Experiment gives BiFeO3 (perovskite) a saturation moment per atom of 0.01 μB (in a saturating field, 5 K, weak ferromagnetism of canted antiferromagnet, epitaxial film, SQUID magnetometry).
Task: estimate the r2SCAN result for rhombohedral BFO (under +3.6% shear between [0001] and [11-20]).
Answer: total magnetic moment per atom 0.00 μB per atom

Task: estimate the LDA result for VBr3 [C2/m] (spins alternating (100) planes).
Answer: total magnetic moment per atom 0.00 μB per atom

Task: estimate the r2SCAN result for Hf2MnCo3 [P63/mmc] (remark: not the ground state).
Answer: total magnetic moment per atom 0.83 μB per atom

Task: estimate the LDA+SOC result for UFe2P2 [P4/nmm].
Answer: total magnetic moment per atom 0.01 μB per atom

Task: estimate the MGGAC result for Ni7Ir [P4/mmm].
Answer: total magnetic moment per atom 0.68 μB per atom

Task: estimate the PBEsol+SOC result for Co6BGa2 [P-62m] (AFM, alternating (0001) planes).
Answer: total magnetic moment per atom 0.00 μB per atom

Q: What does WC give for Pb2FeTaO6 [P4/mmm] (remark: not the ground state)?
A: The total magnetic moment per atom is 0.39 μB per atom.

As measured, PtNi3 (Cu3Au type, Pm-3m) has a saturation moment per atom of 0.415 μB (0 K, ordered state).
Q: What does PBEsol give for L12 PtNi3 (FM)?
A: The total magnetic moment per atom is 0.62 μB per atom.

Task: estimate the HSE06 result for UCo5Si3 [P4/mmm] (+2.25% biaxial strain in the (001) plane, other dimensions held) (remark: doubtful: a control may not isolate what it is meant to, or may not be quite as described).
Answer: total magnetic moment per atom 0.94 μB per atom

Q: What does HSE06+D3(BJ) give for HfV2SnS8 [P2/m] (remark: doubtful: the cell isn't fully relaxed)?
A: The total magnetic moment per atom is 0.17 μB per atom.

Q: What does PBEsol give for Ti2ScN [P63/mmc] (keeping the Zr2ScN lattice)?
A: The total magnetic moment per atom is 0.23 μB per atom.

Task: estimate the r2SCAN+rVV10 result for RuCu5Al4 [P3m1].
Answer: total magnetic moment per atom 0.11 μB per atom